| Formula | System | Theory | Remark | C_Q(¹⁷O) [MHz] |
|---|---|---|---|---|
| amorphous InGaZnO₄ cooled from the melt at 3 K/ps | O atom (bonded to 2 Ga and 2 Zn; to 1 In, 1 Ga and 1 Zn without the defect; 3.91 Å from the defect) at interstitial H (charge -1; as a hydroxyl; nearest metals Ga at 2.4 Å, Ga at 2.4 Å, In at 2.6 Å, In at 2.7 Å and In at 2.9 Å) | HSE06 on r²SCAN geometries | such values missed their lab check; a learned potential made the glass; metals trap two of the electrons, and in HSE06 such forms are almost never as stable as charge +1 | -1.90 |